Calculated properties

| compound | case | method | remark | C_Q (e²qQ/h) of ¹⁷O [MHz] |
|---|---|---|---|---|
| low-density amorphous InGaZnO4 (4.75 g/cm³) | O atom (bonded to 2 Ga and 1 Zn; 2.79 Å from the defect) at an O vacancy holding two H (charge 0; as two H on metals; the missing O was bonded to 2 In and 1 Ga; nearest metals Ga at 1.7 Å, In at 2.0 Å, In at 2.4 Å, Ga at 3.3 Å and Zn at 3.8 Å) | LAK on r2SCAN geometries | such values missed their lab check; a learned potential made the glass; the sign means little, as η is near 1 | 4.47 |